Calculated properties

1. Na<sub>2</sub>AsS<sub>2</sub> in C2/m, #12: DFT (r2SCAN) perceptual lightness L* 58, color coordinate a* 16, CIE b* 22, C* value in CIELAB color space 27
2. Pb(IO<sub>3</sub>)<sub>2</sub> in P2<sub>1</sub>/c, #14: hybrid DFT (HSE06) calculated smallest valence-to-conduction band separation at the same k-point 4.57 eV, calculated band gap with SOC 4.32 eV, calculated smallest direct gap including spin–orbit coupling (SOC) 4.35 eV
3. Ni20Zn3P6 in Fm-3m: DFT (r2SCAN) interband imaginary permittivity ε″ at 3 eV 11, interband imaginary permittivity ε″ at 5 eV 6.6
4. PuAlB<sub>4</sub> in Pbam, #55: DFT (r2SCAN) Fermi-level density of states 0.11 per eV per atom